Calculated properties

amorphous In-Zn mixed oxide with a molar In-to-Zn ratio of 1:1, O atom (bonded to 2 In and 2 Zn at 1.92 to 2.27 Å) (the higher in coupling of 2 such), defect-free, melt-quenched sample 7 by r²SCAN with semicore states (remark: such values missed their lab check; a learned potential made the glass) => ¹⁷O NMR quadrupolar coupling parameter C_Q 2.04 MHz
a shorted capacitor of polar (Pca21) Hf0.5Zr0.5O2 (001) between RuAl(110) electrodes, 8 cation planes thick, ordered alloy, CsCl-type RuAl strained to fit the film, abrupt single-domain model, polarization counted from cubic fluorite, with 1/2 O added for each outermost cation at its top interface, polarized toward the top interface by spin-polarized r²SCAN+rVV10 on geometries relaxed without spin (remark: the same calculation in HSE06 missed its lab check) => n-type Schottky barrier with polarisation pointing away from the interface 1.60 eV, electron Schottky barrier height with polarization pointing toward the interface 1.64 eV, Φp (P pointing away from the interface) 3.01 eV, hole injection barrier at the electrode to which the polarization points 2.97 eV